Simulation summary

Task: estimate the DFT-PBE result for Pt2Ir2GeSi3 (Pm) (on the lattice of Pt2Ni2GeSi3).
Answer: calculated band gap 0.00 eV

Task: estimate the DFT-r2SCAN result for AgBiIP (#160).
Answer: calculated band gap 0.36 eV

Q: What does HSEsol give for BaPbHf$_2$O$_6$ (barium lead hafnium oxide) (#123)?
A: The calculated band gap is 4.56 eV.

Q: What does DFT-PBEsol give for Fe$_3$Co$_2$Ni intermetallic (#123) (under biaxial strain of -3.6% in the (001) plane)?
A: The calculated band gap is 0.00 eV.